Calculated properties

Q: What does r2SCAN on HSE06 geometries give for a Cu_{Ga} center in GaP (gallium monophosphide) (charge -1, spin 1/2, about C1 symmetry, nucleus: Cu with 4 P at 2.29 to 2.30 Å, part of the defect and with the most spin) (remark: transition-metal guests' couplings missed their lab check; much of the isotropic part may be the PAW potential's error; the orbital term is left out, and may be large)?
A: The copper-63 isotropic hyperfine parameter is -83.2 MHz.

Q: What does r2SCAN+rVV10 give for the etch step (*Ge)2SiCl2 → the surface without it + SiCl2(g) (SiCl2 leaving; once the site has reacted with 1 HCl) on (2×1)-reconstructed Si0.5Ge0.5(100) surface with each dimer atom terminated by one chlorine atom (at the Si that starts bonded to Cl at 2.05, Cl at 2.07, Ge at 2.40 and Ge at 2.41 Å, whose 2.41 Å bond breaks, whose 2.40 Å bond breaks, 1.22 nm² cell) (remark: includes the strain of a crowded layer; one random arrangement of the alloy; the saddle may be that of another motion)?
A: The zero-point vibrational energy correction to the barrier is -0.05 eV.

Task: estimate the HSE06 at r2SCAN's lattice result for C on O's site next to Ge on Zr's site in monoclinic ZrO2 (P21/c) (charge +4, at a 3-fold site of O, C1 symmetry, local vibrational mode: the 2nd highest of 3, mainly a stretch of O-C) (remark: its lab check passed, but had no case like this).
Answer: harmonic frequency 1465 cm⁻¹

Task: estimate the optB88-vdW//rev-vdW-DF2 result for the reaction RhCl(PF3)2* → RhCl(PF3)* + PF3* on Rh(111) precovered with 23.5 B per nm² (1.57 nm² cell) (remark: the same calculation in rev-vdW-DF2 missed its lab check on clean surfaces' barriers; the layer has a lower arrangement that the search missed; the barrier may be far too high, as the path may not begin at the reactant's lowest pose; the surface itself rearranges; the search may have missed a lower arrangement of the layer).
Answer: transition-state energy referenced to the vapour-phase reactant -3.17 eV

Q: What does harmonic transition-state theory on optB88-vdW//rev-vdW-DF2 give for the reaction Ir(C2H4)2(acac)* → Ir(CH3C(O)CC(CH3)O)(C2H4)2* + H* on Ir(211) precovered with 7.7 CO per nm² (1.82 nm² cell, acac: acetylacetonate) (remark: the same calculation in rev-vdW-DF2 missed its lab check on clean surfaces' barriers; may be too fast, as any rise to the separated fragments isn't counted)?
A: The log10 of the rate constant of the forward reaction in s⁻¹ at 200 °C is 3.1, the log10 of the rate constant of the forward reaction in s⁻¹ at 300 °C is 4.8, the log10 of the rate constant of the forward reaction in s⁻¹ at 400 °C is 6.0 and the log10 of the reactive sticking probability at 300 °C, assuming no blocking by the layer is -6.0.

Task: estimate the PBEsol (partly with r2SCAN force constants) + T-matrix and Boltzmann transport result for Mo on In's site in bixbyite In2O3 (Ia-3) (C2-symmetric In site, charge +2, 1 unpaired electron, no free-carrier scattering, 1e20 defects/cm³) (remark: the same calculation in r2SCAN missed its lab check on dopants that give free carriers; the defect's scattering is probably a little low; leaves out scattering by the defect's spin or reorientation; the force constants are rough; sensitive to a small gap between the defect's levels).
Answer: lattice thermal conductivity κ_L at 300 K including only the force-constant perturbation of the defect 11.3 W/(m K)

Task: estimate the PBE0-D3(BJ)//ωB97X-D3(BJ) result for the vapor-phase conversion of Mo(CH3)2Cl2 and Al(CH3)3 into Mo(CH3)3Cl and Al(CH3)2Cl by exchange of ligands (remark: not checked against measurements).
Answer: enthalpy change from reactants to products at 298 K -27.1 kJ mol⁻¹

Task: estimate the PBEsol on HSE06 geometries result for Mg on Ga's site next to Mg on Ga's site in wurtzite GaN (P63mc) (charge -1, spin 1/2, about Cs symmetry, nucleus: Ga with 4 N at 1.91 to 1.96 Å, 3.7 Å from the atom with the most spin, mean of 2 alike) (remark: the isotropic part lacks core polarization).
Answer: gallium-69 contact hyperfine constant -12.4 MHz and b(⁶⁹Ga) (axial hf term, A∥ = a + 2b) 0.23 MHz

Q: What does r2SCAN give for an O atom (bonded to 2 Ga and 1 Zn; 2.60 Å from the defect) at interstitial H (charge -1; as H on metal; nearest metals Ga at 1.6 Å, Zn at 2.1 Å, Zn at 2.8 Å, Ga at 2.9 Å and Zn at 3.5 Å) in amorphous Ga-Zn-O with Ga:Zn = 2:1 (remark: not checked against measurements; a learned potential made the glass; usually not the lowest form at this charge; includes a lasting rearrangement of the glass; without the cell's charged background, about 0.2 eV higher per unit of positive charge; with the core hole its sign may differ)?
A: The initial-state contribution to the O 1s binding energy shift from the average over O atoms in the defect-free film is -0.25 eV and the O 1s binding energy shift in the initial-state approximation, relative to the same atom without the defect is -0.10 eV.

Q: What does HSE06 on r2SCAN+rVV10 geometries give for polar orthorhombic (Pca21) Hf0.75Zr0.25O2 with Al on 6.25% of the cation sites and compensating vacancies on 1.56% of the O sites (stress-free, one quasi-random Hf23Zr7Al2O63 cell, uniform polarization reversal with oxygen crossing the cation planes, through Pbcm) (remark: not checked against measurements)?
A: The polarization switching barrier is 177.2 meV per formula unit.

Task: estimate the HSE06 ΔSCF on r2SCAN+rVV10 geometries result for a surface Hf atom (bonded to 6 O and H; 1.6 Å below the adsorbate-free surface's top heavy atom; one of 2 alike) beside intact adsorbed BH3 on hydroxylated m-HfO2(-111) with terminal and bridging OH coverages of 2.3 and 2.3 nm⁻² (coverage 0.76 × 10¹⁴ cm⁻²) (remark: its lab check passed, but had no case like this; less sure for a transition metal in a compound).
Answer: Hf 4f7/2 CLS relative to the substrate component 0.29 eV

Task: estimate the ωB97M-V/SMD//B3LYP-D4 with 12 explicit outer waters and a learned potential's vibrations result for the aqueous conversion of [BaF(H2O)7]⁺ (square antiprismatic, singlet) to [BaF(H2O)8]⁺ (capped square antiprismatic, singlet) (any H2O consumed or released counted as liquid water) (remark: not checked against measurements; unsure by about 10 kJ/mol).
Answer: standard ΔG at 25 °C 7.0 kJ mol⁻¹